Simulation summary

r²SCAN gives tetragonal Be$_{5}$Te$_{3}$Se$_{2}$ (space group I$\bar{4}$m2, #119) an atomic volume of 20.4 Å³/atom.